[r2SCAN] amorphous InGaO_x (In/Ga = 1/5), O atom (bonded to 3 Ga; 3.91 Å from the defect) at an O vacancy holding one H (charge +1; as H on metal; the missing O was bonded to 3 Ga; nearest metals Ga at 1.9 Å, Ga at 2.2 Å, Ga at 2.5 Å, Ga at 3.4 Å and Ga at 3.4 Å) (remark: such values missed their lab check; a learned potential made the glass; includes a lasting rearrangement of the glass): quadrupole coupling C_Q of ¹⁷O = 6.10 MHz, field-gradient asymmetry η = 0.06
[LAK on r2SCAN geometries] amorphous InGaO_x (In/Ga = 1/1), O atom (bonded to 3 Ga; 3.03 Å from the defect) at an O vacancy with one H 3.2 Å away (charge -1; as H on metal; the missing O was bonded to 3 In and 1 Ga; the metals nearest to the vacant site are Ga at 1.7 Å, In at 1.8 Å, In at 2.5 Å, Ga at 3.6 Å and Ga at 3.7 Å) (remark: such values missed their lab check; a learned potential made the glass; metals trap two of the electrons, and in HSE06 such forms are almost never as stable as charge +1): quadrupole coupling C_Q of ¹⁷O = 5.20 MHz
[LAK on r2SCAN geometries] amorphous InZnO_x (In/Zn = 1/3), O atom (bonded to 3 In; 2.75 Å from the defect) at interstitial H (charge +1; as a hydroxyl; nearest metals Zn at 2.3 Å, In at 2.5 Å, In at 2.5 Å, In at 2.7 Å and In at 2.8 Å) (remark: such values missed their lab check; a learned potential made the glass): quadrupole coupling C_Q of ¹⁷O = 4.25 MHz
[r2SCAN] amorphous In2O3, O atom (bonded to 4 In; 2.46 Å from the defect) at an O vacancy holding two H (charge +2; as one H on metal and a hydroxyl; the missing O was bonded to 4 In; nearest metals In at 2.1 Å, In at 2.1 Å, In at 2.4 Å, In at 2.6 Å and In at 3.5 Å) (remark: such values missed their lab check; a learned potential made the glass): quadrupole coupling C_Q of ¹⁷O = -1.83 MHz, field-gradient asymmetry η = 0.88
[LAK on r2SCAN geometries] amorphous In-Ga-Zn oxide (In:Ga:Zn = 1:2:1), O atom (bonded to 3 Ga and 1 Zn at 1.89 to 2.15 Å), defect-free, quenched sample 7 (remark: such values missed their lab check; a learned potential made the glass): quadrupole coupling C_Q of ¹⁷O = 3.12 MHz
[LAK on r2SCAN geometries] amorphous In-Ga oxide (In:Ga = 1:2), O atom (bonded to 3 Ga at 1.84 to 2.10 Å), defect-free, quenched sample 5 (remark: such values missed their lab check; a learned potential made the glass): quadrupole coupling C_Q of ¹⁷O = 4.98 MHz
[HSE06 on r2SCAN geometries] In-Ga-Zn oxide (amorphous, 5:1:3 metal atomic ratio), O atom (bonded to 2 In and 2 Zn; 2.40 Å from the defect) at interstitial H (charge -1; as H on metal; nearest metals Zn at 1.7 Å, In at 1.9 Å, Zn at 2.6 Å, In at 3.2 Å and In at 3.3 Å) (remark: such values missed their lab check; a learned potential made the glass; usually not the lowest form at this charge; includes a lasting rearrangement of the glass; the sign means little, as η is near 1): quadrupole coupling C_Q of ¹⁷O = -3.77 MHz
[HSE06 on r2SCAN geometries] amorphous GaZnO_x (Ga/Zn = 1/5), O atom (bonded to 1 Ga and 3 Zn; 3.97 Å from the defect) at an O vacancy with one H 2.3 Å away (charge -1; as H on metal; the missing O was bonded to 1 Ga and 3 Zn; the metals nearest to the vacant site are Zn at 1.3 Å, Ga at 1.5 Å, Zn at 2.0 Å, Zn at 2.4 Å and Zn at 3.5 Å) (remark: such values missed their lab check; a learned potential made the glass; metals trap two of the electrons, and in HSE06 such forms are almost never as stable as charge +1): quadrupole coupling C_Q of ¹⁷O = 4.89 MHz
[r2SCAN] In-Ga-Zn oxide (amorphous, 3:1:1 metal atomic ratio), O atom (bonded to 3 In and 1 Zn; to 2 In and 2 Zn without the defect; 2.54 Å from the defect) at an O vacancy (charge +2; the missing O was bonded to 4 In; nearest metals In at 2.2 Å, In at 2.4 Å, In at 2.5 Å, In at 2.8 Å and Zn at 3.3 Å) (remark: such values missed their lab check; a learned potential made the glass; includes a lasting rearrangement of the glass; the sign means little, as η is near 1): quadrupole coupling C_Q of ¹⁷O = 1.54 MHz, field-gradient asymmetry η = 0.91
[r2SCAN] amorphous InGaZnO4, O atom (bonded to 2 Ga and 1 Zn; 3.09 Å from the defect) at an O vacancy with one H 2.2 Å away (charge -1; as H on metal; the missing O was bonded to 1 Ga and 2 Zn; the metals nearest to the vacant site are Zn at 1.6 Å, Ga at 1.7 Å, Zn at 1.7 Å, Zn at 2.7 Å and Zn at 3.3 Å) (remark: such values missed their lab check; a learned potential made the glass; it may ionize in a larger cell; metals trap two of the electrons, and in HSE06 such forms are almost never as stable as charge +1): quadrupole coupling C_Q of ¹⁷O = 4.37 MHz, field-gradient asymmetry η = 0.86
[HSE06 on r2SCAN geometries] In-Ga-Zn oxide (amorphous, 2:1:3 metal atomic ratio), O atom (bonded to 4 In; 2.90 Å from the defect) at interstitial H (charge -1; as H on metal; nearest metals Zn at 1.7 Å, In at 1.8 Å, Zn at 2.7 Å, Zn at 2.8 Å and Zn at 3.0 Å) (remark: such values missed their lab check; a learned potential made the glass; usually not the lowest form at this charge; includes a lasting rearrangement of the glass): quadrupole coupling C_Q of ¹⁷O = 1.96 MHz
[HSE06 on r2SCAN geometries] In-Ga-Zn oxide (amorphous, 1:1:2 metal atomic ratio), O atom (bonded to 1 Ga and 2 Zn; to 1 Ga and 3 Zn without the defect; 2.87 Å from the defect) at an O vacancy holding two H (charge 0; as two H on metals; the missing O was bonded to 1 In, 1 Ga and 2 Zn; nearest metals In at 2.1 Å, Zn at 2.1 Å, Zn at 2.1 Å, Ga at 2.5 Å and Zn at 3.4 Å) (remark: such values missed their lab check; a learned potential made the glass): quadrupole coupling C_Q of ¹⁷O = 5.88 MHz
[HSE06 on r2SCAN geometries] amorphous In-Ga-Zn oxide (In:Ga:Zn = 2:1:1), O atom (bonded to 3 In and 1 Zn; 3.47 Å from the defect) at an O vacancy (charge +2; the missing O was bonded to 3 In and 1 Zn; nearest metals In at 2.2 Å, In at 2.4 Å, In at 2.4 Å, Zn at 2.9 Å and Ga at 3.5 Å) (remark: such values missed their lab check; a learned potential made the glass; includes a lasting rearrangement of the glass; the sign means little, as η is near 1): quadrupole coupling C_Q of ¹⁷O = -2.22 MHz
[r2SCAN] amorphous In-Zn oxide (In:Zn = 2:1), O atom (bonded to 2 In and 2 Zn; 3.05 Å from the defect) at interstitial H (charge -1; as H on metal; nearest metals In at 1.9 Å, In at 1.9 Å, In at 2.5 Å, In at 3.1 Å and In at 3.4 Å) (remark: such values missed their lab check; a learned potential made the glass; the structure isn't a minimum in HSE06; usually not the lowest form at this charge; includes a lasting rearrangement of the glass; the sign means little, as η is near 1): quadrupole coupling C_Q of ¹⁷O = 1.49 MHz, field-gradient asymmetry η = 0.99
[LAK on r2SCAN geometries] amorphous Ga2O3, O atom (bonded to 3 Ga; 3.00 Å from the defect) at an O vacancy (charge 0; the missing O was bonded to 3 Ga; nearest metals Ga at 1.6 Å, Ga at 1.7 Å, Ga at 1.8 Å, Ga at 3.2 Å and Ga at 3.4 Å) (remark: such values missed their lab check; a learned potential made the glass): quadrupole coupling C_Q of ¹⁷O = 5.92 MHz
[r2SCAN with semicore states] In-Ga-Zn oxide (amorphous, 3:2:1 metal atomic ratio), O atom (bonded to 1 In, 1 Ga and 2 Zn at 1.84 to 2.29 Å), undefected host, quenched structure no. 5 (remark: such values missed their lab check; a learned potential made the glass): quadrupole coupling C_Q of ¹⁷O = 2.52 MHz
[HSE06 on r2SCAN geometries] amorphous GaZnO_x (Ga/Zn = 1/2), O atom (bonded to 3 Zn; 2.99 Å from the defect) at interstitial H (charge +1; as a hydroxyl; nearest metals Zn at 2.3 Å, Zn at 2.4 Å, Ga at 2.6 Å, Zn at 2.7 Å and Zn at 3.1 Å) (remark: such values missed their lab check; a learned potential made the glass; includes a lasting rearrangement of the glass; the sign means little, as η is near 1): quadrupole coupling C_Q of ¹⁷O = 4.90 MHz
[LAK on r2SCAN geometries] amorphous In-Ga-Zn oxide (In:Ga:Zn = 1:4:1), O atom (bonded to 1 In and 2 Ga at 1.81 to 2.18 Å), defect-free, quenched sample 6 (remark: such values missed their lab check; a learned potential made the glass): quadrupole coupling C_Q of ¹⁷O = 5.07 MHz
[LAK on r2SCAN geometries] In-Ga-Zn oxide (amorphous, 2:3:1 metal atomic ratio), O atom (bonded to 2 Ga and 1 Zn; 3.40 Å from the defect) at interstitial H (charge -1; as a hydroxyl; nearest metals Ga at 2.5 Å, In at 2.6 Å, In at 2.7 Å, In at 3.0 Å and In at 3.2 Å) (remark: such values missed their lab check; a learned potential made the glass; it may ionize in a larger cell; metals trap two of the electrons, and in HSE06 such forms are almost never as stable as charge +1): quadrupole coupling C_Q of ¹⁷O = -4.61 MHz
[LAK on r2SCAN geometries] amorphous Ga-Zn oxide (Ga:Zn = 2:1), O atom (bonded to 2 Ga and 1 Zn; 3.90 Å from the defect) at interstitial H (charge -1; as a hydroxyl; nearest metals Ga at 2.4 Å, Zn at 2.4 Å, Zn at 2.5 Å, Ga at 3.0 Å and Ga at 3.4 Å) (remark: such values missed their lab check; a learned potential made the glass; metals trap two of the electrons; includes a lasting rearrangement of the glass): quadrupole coupling C_Q of ¹⁷O = 5.68 MHz
[LAK on r2SCAN geometries] In-Ga-Zn oxide (amorphous, 5:1:6 metal atomic ratio), O atom (bonded to 1 In, 1 Ga and 2 Zn; 3.40 Å from the defect) at an O vacancy holding two H (charge +2; as one H on metal and a hydroxyl; the missing O was bonded to 4 Zn; nearest metals Zn at 1.9 Å, Zn at 1.9 Å, Zn at 2.0 Å, Zn at 2.0 Å and Ga at 3.6 Å) (remark: such values missed their lab check; a learned potential made the glass): quadrupole coupling C_Q of ¹⁷O = 2.09 MHz
[LAK on r2SCAN geometries] amorphous In-Zn oxide (In:Zn = 1:1), O atom (bonded to 4 In; 3.73 Å from the defect) at interstitial H (charge -1; as a hydroxyl; nearest metals Zn at 2.6 Å, Zn at 2.6 Å, In at 2.7 Å, In at 2.7 Å and Zn at 3.0 Å) (remark: such values missed their lab check; a learned potential made the glass; it may ionize in a larger cell; metals trap two of the electrons, and in HSE06 such forms are almost never as stable as charge +1; includes a lasting rearrangement of the glass): quadrupole coupling C_Q of ¹⁷O = 0.98 MHz
[LAK on r2SCAN geometries] amorphous Ga-Zn oxide (Ga:Zn = 5:1), O atom (bonded to 3 Ga; 2.94 Å from the defect) at an O vacancy holding two H (charge 0; as two H on metals; the missing O was bonded to 3 Ga; nearest metals Ga at 1.7 Å, Ga at 1.9 Å, Ga at 2.3 Å, Ga at 3.3 Å and Ga at 3.4 Å) (remark: such values missed their lab check; a learned potential made the glass): quadrupole coupling C_Q of ¹⁷O = 5.85 MHz
[LAK on r2SCAN geometries] amorphous GaZnO_x (Ga/Zn = 1/1), O atom (bonded to 2 Ga and 1 Zn; to 2 Ga and 2 Zn without the defect; 3.32 Å from the defect) at interstitial H (charge -1; as H on metal; nearest metals Zn at 1.7 Å, Zn at 1.7 Å, Ga at 3.1 Å, Ga at 3.2 Å and Ga at 3.4 Å) (remark: such values missed their lab check; a learned potential made the glass; usually not the lowest form at this charge): quadrupole coupling C_Q of ¹⁷O = 3.35 MHz